1. titanium at the Σ5 (310)[001] symmetric tilt grain boundary in fcc copper, Γ = 1/0.81 atoms/nm²: r2SCAN meta-GGA (remark: only its sign was checked against measurements) Rice-Wang change in the work of separation per solute atom (negative if embrittling) (solute at its most stable site on either fracture surface) 0.62 eV, change in the work of separation per area (solute at its most stable site on either fracture surface) 0.12 J/m²
2. SiMe3(NMe2) adsorbed on bare β-Ga2O3(010), adsorbed as the whole molecule, 0.73 per square nanometre: r²SCAN+rVV10 (remark: not checked against measurements; the surface is metastable, as it has a lower form) adsorption energy (negative if bound) -2.08 eV
3. BN adsorbed on Ir(211): rev-vdW-DF2 shortest bond from adsorbate B to surface Ir 2.16 Å, shortest bond from adsorbate N to surface Ir 2.00 Å, B-N bond length within the adsorbate 1.44 Å
4. Mn on W's site beside a vacancy of Se in free-standing monolayer 2H-WSe2: HSE06 hybrid DFT (remark: such sites, shapes and spins missed their lab check) distance from the Mn atom to its nearest neighbour, Se (charge +1) 2.42 Å, Bader charge of the Mn atom (charge +1) 0.97 e, distance from the Mn atom to its nearest neighbour, Se (charge 0) 2.44 Å, Bader charge of the Mn atom (charge 0) 0.94 e, distance from the Mn atom to its nearest neighbour, Se (charge -1) 2.44 Å, Bader charge of the Mn atom (charge -1) 0.97 e